{"compound": "Na2Mn3Br6Cl2", "space_group": "R-3m", "method": "r2SCAN+U+rVV10", "mean electron mass [m_e]": 2.80}
{"compound": "RbHgCrF6", "space_group": "P312", "method": "r2SCAN+U", "mean electron mass [m_e]": 1.00}